| Formula | Space group | System | Functional | Remark | Result |
|---|---|---|---|---|---|
| SrCaCo$_4$As$_4$ | No. 97 | - | PET-OMat-S (machine-learned potential) | doubtful: it relaxed to a cell whose proportions differ from the given one's by over 8% | cell volume per atom 18.5 Å³ per atom |
| ZnIrBr$_6$ | No. 148 | - | SevenNet-l3i5 (machine-learned potential) | - | heat of formation -0.45 eV/atom |
| Sr$_2$Ir | No. 12 | - | r²SCAN-L | - | heat of formation -0.21 eV/atom |
| Ag$_2$NiSn | No. 156 | - | LAK | - | density of states within about 0.2 eV of the Fermi energy 0.337 states/eV per atom |
| Ti3VO8 | Immm | -0.75% biaxial strain in the (100) plane | DFT-HSE06 | - | largest local spin magnetic moment μ$_{spin}$ 0.984 μB |
| Fe$_4$Co$_4$PtNi | No. 38 | at 10 GPa | DFT-PBEsol | - | cell volume per atom 10.7 Å³ per atom |
| ε-Ti$_2$N | No. 136 | -4.5% uniaxial strain along [001], other dimensions held | GFN1-xTB (tight binding) | - | elastic strain energy 25.73 meV per atom; longitudinal stress in uniaxial tension (+) or compression (−) -16.45 GPa |
| Ba$_3$CaSn$_2$O$_9$ | No. 164 | -3% biaxial strain in the (10-10) plane | vdW-DF2 | - | calculated band gap E$_g$ 0.00 eV |